First-principles data

TaCaKS₄ in P2₁/m by r2SCAN+rVV10 -> electron mass (along b) 0.69 m_e, electron mass (at 18° from c) 1.6 m_e, electron mass (at 18° from the normal to the bc plane) 4.3 m_e
Er₅O₁₀Se₂Cl₃ in C2/m by r2SCAN meta-GGA -> electron mass (along b) 0.85 m_e, electron mass (at 2° from c) 1.8 m_e, electron mass (at 2° from the normal to the bc plane) 22 m_e
K3AmF8 in I4/mmm by r2SCAN meta-GGA -> electron mass (in the ab plane) 18 m_e
Y₂SrSi₃O₁₀ in P-1 by r2SCAN meta-GGA -> electron mass (at 13° from the normal to the ab plane) 0.49 m_e, electron mass (at 24° from b) 0.52 m_e, electron mass (at 23° from a) 0.54 m_e